Task: estimate the HSE06 at r²SCAN's lattice result for Mg-site B (B_Mg) in periclase (magnesium monoxide) (charge -1, C4v symmetry).
Answer: bond length B-O (at the defect) 1.342 Å